Simulation summary

iridium in Fm-3m, three-layer (111) twin lamella, upper and lower faces combined by r2SCAN (remark: not checked against measurements) -> fault energy per unit area 393 mJ/m², unrelaxed fault energy 406 mJ/m²
BCl3 on unpassivated, bare Ni(111), non-dissociative adsorption, θ = 1.20 nm⁻² by rev-vdW-DF2 (remark: the same calculation in r2SCAN+rVV10 missed its lab check; at best metastable, as a reacted form is lower in r2SCAN+rVV10) -> adsorbate binding energy Eb (more negative = stronger binding) -1.15 eV
the gas-phase dissociation RuF2(CO)4⁺ → RuF(CO)4 + F⁺ by ωB97M-V//ωB97X-D3(BJ) (remark: not checked against measurements) -> 0 K dissociation energy 12.25 eV
Co(0001)-(1×1)-H with H in fcc sites, reaction SiMe3(NMe2) → C5H14NSi* + H* (by C-H scission; SiMe3(NMe2) = (dimethylamino)trimethylsilane), 10 Pa gas pressure, 0.84 nm² cell by transition-state theory on optB88-vdW//r²SCAN+rVV10 (remark: r2SCAN+rVV10 missed its lab check on sticking probabilities; another reaction may be faster; its electronic state is in doubt) -> decadic logarithm of the reverse reaction rate constant, k in s⁻¹, at 250 °C 10.0
zincblende indium monoantimonide, Cu interstitial defect by DD-RSH-CAM + a hydrogenic model with r²SCAN's band mass (remark: an unsure finite-size correction; a lower state may be missing; spin-orbit coupling matters here, and is left out; less sure for a partly filled d or f shell; this method missed its lab check) -> (+1/0) donor level above the valence band 0.44 eV, (+1/0) donor level below the conduction band 0.00 eV
amorphous Si3N4 surface terminated with 4.3 NH2 and 4.3 NH per nm², etch step (*N)3SiF + HF(g) + NH3(g) → (*N)2SiF2 + *NH + NH3(g) (HF breaking the Si-N back bond, with NH3 as the proton's relay), at the Si atom initially bonded to one F (1.60 Å) and three N (1.73, 1.76, 1.78 Å), 1.73 Å bond cleaved, 1.16 nm² surface cell by HSE06-D3(BJ)//r²SCAN+rVV10 (remark: not checked against measurements; its edge-sharing tetrahedra may be unusually reactive; one patch of a glass that a learned potential made; one site of one small amorphous model; other bonds change too; the surface is metastable, as it has a lower form) -> overall reaction energy (isolated reactants to isolated products) -0.20 eV, final-state energy relative to the separated reactants (products still adsorbed) -0.67 eV
the reaction Mo(C6H6)* → Mo(cyclo[CCHCHCHCHCH])* + H* on tetragonal MoSi2(112) by non-spin-polarized r²SCAN+rVV10//rev-vdW-DF2 (remark: the same calculation in rev-vdW-DF2 missed its lab check; these minima needn't be the lowest) -> intrinsic forward barrier from the minimum immediately before the transition state 2.024 eV, barrier of the reverse reaction from the nearest minimum on the product side of the transition state 0.956 eV
appearance of O⁺ from gaseous NbOCl3 under electron impact (co-products: NbCl3 + 2 e⁻) by CCSD(T)//ωB97X-D3(BJ) (remark: not checked against measurements; some of this molecule's thresholds have a large triples correction) -> reaction threshold energy from thermochemistry at 0 K 21.16 eV
boron nitride in F-43m, Cl at the N position, under the most favourable growth conditions for the dopant, Δμ_Cl = -1.49 eV and Δμ_N = -2.63 eV relative to the elemental phases by r²SCAN with HSE06 band edges (remark: not converged with the cell's size; an unsure finite-size correction; not checked against measurements) -> E_f(q = +2, EF = E_VBM) 2.19 eV, formation energy (EF = Eg/2) 7.98 eV
titanium disilicide in Cmcm, interstitial F (F_i) diffusion, fastest direction: [001], at 1 bar HF and 1 bar H2, dilute limit, compound formation neglected by PBEsol + harmonic transition-state theory on rescaled r²SCAN geometries and vibrations (remark: not checked against measurements) -> common logarithm of the permeability coefficient in atoms per metre per second at 100 °C -33.0, common logarithm of the permeability coefficient in atoms per metre per second at 400 °C -10.5, common logarithm of the permeability coefficient in atoms per metre per second at 800 °C 0.1
Si–Br bond-breaking reaction of SiH2(SiH3)–Br, a cluster model for Si following halogen-based etching, with HF2⁻(aq), 3 added explicit waters, c(etchant) = 1 mol/L, along the associative path by ωB97M-V/SMD//B3LYP-D4 (remark: this method missed its lab check; no saddle was found, so a constrained structure stands in for it; in ωB97M-V/SMD it lies below a neighboring minimum, so is no barrier from that side) -> Gibbs energy of activation Δ‡G for TS1 measured from the isolated reactants (formation of the Si-F bond, 25 °C) 25.9 kJ/mol
Ru in P63/mmc, adsorbed atomic H on the (0001) surface, unreconstructed, with the A step (close-packed, with a square microfacet), on the vicinal (01-19) surface with terraces 10.5 Å wide on average, between A and B steps in turn, one H per 8.1 Å of step, with H at the step, in an fcc hollow, bonded to 1 Ru of the step's foot and 2 Ru of the terrace by PBEsol (remark: not checked against measurements) -> E − E(most stable terrace site) 0.04 eV